Calculated properties

With DFT-r2SCAN, we obtain for SrSnO3 [P21/c] an elastic constant (C11) of 222 GPa, an elastic constant (C12) of 67.2 GPa, an elastic constant (C13) of 79.8 GPa, an elastic constant (C22) of 194 GPa, an elastic constant (C23) of 83.3 GPa and an elastic constant (C33) of 223 GPa. With DFT-r2SCAN, we obtain for Sc6GeSe2S3 [C2/m] an elastic constant (C44) of 75.1 GPa, an elastic constant (C55) of 74.8 GPa, an elastic constant (C66) of 58.9 GPa, an elastic constant (C15) of -20.0 GPa, an elastic constant (C25) of 20.1 GPa and an elastic constant (C35) of 0.4 GPa. With r2SCAN+rVV10, we obtain for RbAuBr2Cl [C2/m] an elastic constant (C11) of 30.9 GPa, an elastic constant (C12) of 11.3 GPa, an elastic constant (C13) of 18.0 GPa, an elastic constant (C22) of 35.5 GPa, an elastic constant (C23) of 18.2 GPa and an elastic constant (C33) of 21.2 GPa. With r2SCAN+rVV10, we obtain for C4H5IN4O2 [P-1] an elastic constant (C45) of 0.0 GPa, an elastic constant (C46) of -2.0 GPa and an elastic constant (C56) of -1.0 GPa.